Relaxed structures from a DFT study of Li on Ga's site next to interstitial Li in GaN (P63mc)

They can include metastable forms, forms that only their symmetry keeps from distorting, and reference structures, such as a clean host or a free molecule. Many lattices were held, and may come from another functional. Learned potentials proposed many of the starting structures, and made any amorphous part.

A supercell with the defect (77 Ga, 2 Li and 78 N atoms, net moment 1 μB), relaxed in HSE06:
157
Lattice="11.1438 -2.7574 5.1846 -1.592 -8.2721 10.3692 6.3679 -5.5148 -10.3692" pbc="T T T"
N 7.961 -6.433 -8.421
Ga 6.371 -7.355 -7.772
N 6.373 -7.353 -5.822
N 12.734 -7.352 -5.826
N 9.552 -7.35 -5.827
N 4.777 -4.601 -5.815
Ga 6.402 -9.184 -5.155
Ga 4.776 -6.444 -5.177
Ga 7.96 -6.436 -5.174
Ga 11.144 -6.433 -5.187
N 6.424 -9.217 -3.212
N 9.613 -9.176 -3.247
N 12.749 -9.187 -3.24
N 15.928 -9.192 -3.236
N 4.782 -6.449 -3.226
N 7.961 -6.434 -3.223
N 11.149 -6.428 -3.233
N 3.193 -3.694 -3.228
N 6.369 -3.681 -3.227
Ga 8.039 -10.081 -2.647
Ga 11.175 -10.114 -2.592
Ga 14.334 -10.105 -2.602
Ga 6.366 -7.405 -2.6
Ga 12.735 -7.352 -2.594
Ga 15.904 -7.364 -2.576
Ga 9.557 -7.342 -2.597
Ga 4.783 -4.617 -2.592
Ga 7.96 -4.6 -2.591
Li 5.796 -10.699 -1.941
N 6.36 -12.856 -0.661
N 7.945 -10.114 -0.661
N 14.321 -10.081 -0.662
N 11.144 -10.112 -0.639
N 9.55 -7.355 -0.64
N 3.181 -7.346 -0.639
N 6.373 -7.334 -0.633
N 12.732 -7.346 -0.641
N 4.777 -4.595 -0.636
N 7.963 -4.588 -0.637
N 11.14 -4.597 -0.64
N 3.188 -1.838 -0.639
N 4.784 -10.115 -0.363
Ga 7.96 -11.953 0
Ga 11.133 -11.951 0.008
Ga 14.253 -11.907 -0.016
Ga 9.556 -9.194 -0.005
Ga 12.732 -9.181 0.009
Ga 4.772 -6.43 -0.001
Ga 7.968 -6.418 -0.001
Ga 11.141 -6.434 0.001
Ga 14.328 -6.442 0.005
Ga 3.185 -3.677 0
Ga 6.369 -3.675 0
Ga 1.596 -0.924 -0.006
Ga 4.744 -12.043 0.05
Ga 6.435 -9.119 0.052
Li 15.786 -12.789 1.711
N 14.191 -11.872 1.894
N 9.543 -9.193 1.949
N 9.552 -14.708 1.954
N 4.77 -11.959 1.982
N 11.107 -11.95 1.957
N 7.945 -11.949 1.952
N 3.175 -9.186 1.968
N 6.373 -9.186 1.983
N 12.718 -9.163 1.958
N 1.592 -6.433 1.953
N 4.776 -6.435 1.956
N 7.959 -6.432 1.955
N 11.134 -6.435 1.954
N 3.184 -3.677 1.953
N 6.37 -3.675 1.954
N 9.551 -3.673 1.96
Ga 6.373 -12.877 2.607
Ga 9.541 -12.871 2.593
Ga 12.741 -12.85 2.576
Ga 4.768 -10.108 2.599
Ga 7.97 -10.118 2.606
Ga 11.145 -10.112 2.586
Ga 14.316 -10.127 2.577
Ga 9.549 -7.356 2.593
Ga 3.182 -7.345 2.597
Ga 6.369 -7.334 2.608
Ga 12.729 -7.346 2.596
Ga 1.593 -4.596 2.593
Ga 4.779 -4.592 2.586
Ga 7.964 -4.59 2.591
Ga 11.134 -4.603 2.59
Ga 3.187 -1.839 2.589
Ga 6.379 -1.833 2.587
N 14.312 -15.637 4.548
N 9.545 -12.868 4.547
N 12.728 -12.868 4.545
N 1.6 -10.12 4.546
N 4.779 -10.114 4.547
N 11.141 -10.108 4.547
N 3.19 -7.356 4.548
N 9.553 -7.354 4.548
N 1.608 -4.601 4.544
N 4.786 -4.599 4.537
N 7.959 -4.604 4.547
N 11.146 -4.596 4.547
N 6.369 -12.869 4.554
N 7.965 -10.111 4.554
N 6.371 -7.354 4.555
N 12.733 -7.345 4.552
Ga 12.728 -14.704 5.182
Ga 4.775 -11.953 5.19
Ga 7.959 -11.95 5.193
Ga 11.136 -11.948 5.181
Ga 14.275 -11.919 5.196
Ga 3.187 -9.195 5.186
Ga 6.37 -9.196 5.186
Ga 9.555 -9.187 5.197
Ga 12.732 -9.184 5.181
Ga 1.598 -6.438 5.185
Ga 4.777 -6.433 5.184
Ga 7.965 -6.439 5.195
Ga 11.14 -6.435 5.195
Ga 3.202 -3.673 5.169
Ga 6.372 -3.675 5.178
Ga 9.545 -3.689 5.18
N 12.736 -14.707 7.138
N 7.96 -11.947 7.143
N 11.142 -11.948 7.138
N 3.191 -9.197 7.139
N 6.371 -9.198 7.136
N 1.602 -6.442 7.143
N 4.778 -6.434 7.133
N 9.554 -9.184 7.154
N 7.965 -6.438 7.15
N 11.138 -6.438 7.153
Ga 0.012 -7.437 7.722
Ga 9.55 -12.865 7.776
Ga 12.729 -12.872 7.78
Ga 1.613 -10.137 7.776
Ga 4.782 -10.116 7.779
Ga 7.963 -10.11 7.784
Ga 11.146 -10.111 7.778
Ga 3.191 -7.359 7.777
Ga 6.364 -7.36 7.766
Ga 9.551 -7.352 7.823
N 4.778 -10.111 9.732
N 7.962 -10.109 9.734
N 11.156 -10.122 9.73
N 3.175 -7.354 9.73
N 6.337 -7.361 9.706
N 9.54 -7.344 9.796
Ga 11.148 -11.967 10.357
Ga 7.961 -11.943 10.377
Ga 3.188 -9.192 10.37
Ga 6.371 -9.188 10.373
Ga 9.563 -9.223 10.399
N 11.162 -12.01 12.309
N 6.375 -9.189 12.325
N 9.6 -9.226 12.343
Ga 7.999 -10.079 12.95
